Calculated properties

cubic barium manganite / r²SCAN+U / largest local moment 2.60 Bohr magnetons / saturation magnetic polarisation Js 0.00 T / energy by which FM order is favored over the best competing order -25.4 meV per magnetic atom [expt.: BaMnO3 (hexagonal, P63/mmc): ordered moment 3 μB (for Mn, 1.8 K)]
BaFeTe3 (C2) / r2SCAN / largest local moment 3.24 Bohr magnetons / saturation magnetic polarisation Js 0.00 T / energy by which FM order is favored over the best competing order -69 meV per magnetic atom
Ni3VO5 (P-1) / r²SCAN+U / largest local moment 1.69 Bohr magnetons / saturation magnetic polarisation Js 0.00 T / energy by which FM order is favored over the best competing order -51 meV per magnetic atom
LiBa3Ni2N3 (Cccm) / r2SCAN (remark: the magnetic order is undecided) / largest local moment 0.65 Bohr magnetons / saturation magnetic polarisation Js 0.12 T / absolute spin polarisation at the Fermi level 18 % / energy by which FM order is favored over the best competing order 0.0 meV per magnetic atom
CeYO3 (Pnma) / r2SCAN (remark: the magnetic order is undecided) / largest local moment 0.94 Bohr magnetons / saturation magnetic polarisation Js 0.15 T / energy by which FM order is favored over the best competing order 0.0 meV per magnetic atom
ordered MgMnGe0.5Si0.5 (P4mm) / r2SCAN / largest local moment 3.44 Bohr magnetons / saturation magnetic polarisation Js 0.00 T / absolute spin polarisation at the Fermi level 0.00 % / energy by which FM order is favored over the best competing order -117 meV per magnetic atom
RhVS3 (P21/m) / r²SCAN+rVV10 / largest local moment 1.40 Bohr magnetons / energy by which FM order is favored over the best competing order -36 meV per magnetic atom
BiNiO2F (Cc) / r2SCAN / largest local moment 1.59 Bohr magnetons / saturation magnetic polarisation Js 0.00 T / energy by which FM order is favored over the best competing order -82 meV per magnetic atom
Mg2Ta8V3Be36C30 (P4/mmm) / r2SCAN / largest local moment 0.91 Bohr magnetons / saturation magnetic polarisation Js 0.00 T / absolute spin polarisation at the Fermi level 0.00 %
MgMn4Ge3 (Amm2) / r2SCAN / largest local moment 4.04 Bohr magnetons / saturation magnetic polarisation Js 0.00 T / absolute spin polarisation at the Fermi level 0.00 % / energy by which FM order is favored over the best competing order -97 meV per magnetic atom
K3CoFe3O8 (P1) / HSE06 / largest local moment 3.85 Bohr magnetons / saturation magnetic polarisation Js 0.91 T
NiAl2TiO6 (R3) / r2SCAN (remark: the magnetic order is undecided) / largest local moment 1.63 Bohr magnetons / saturation magnetic polarisation Js 0.25 T / energy by which FM order is favored over the best competing order 0.0 meV per magnetic atom
Ti2OSe2 (I4/mmm) / r²SCAN+rVV10 / largest local moment 0.47 Bohr magnetons / saturation magnetic polarisation Js 0.00 T / absolute spin polarisation at the Fermi level 0.00 % / energy by which FM order is favored over the best competing order -17 meV per magnetic atom
YPtCrO5 (Pbam) / r²SCAN+U / largest local moment 2.33 Bohr magnetons / saturation magnetic polarisation Js 0.00 T / energy by which FM order is favored over the best competing order -7 meV per magnetic atom
Ba4CoFeN4 (P2_1/m) / HSE06 (remark: the magnetic order is undecided) / largest local moment 1.82 Bohr magnetons / saturation magnetic polarisation Js 0.00 T
Sc9B (R-3m) / r2SCAN (remark: the magnetic order is undecided) / largest local moment 0.45 Bohr magnetons / saturation magnetic polarisation Js 0.27 T / absolute spin polarisation at the Fermi level 12 % / energy by which FM order is favored over the best competing order 0.0 meV per magnetic atom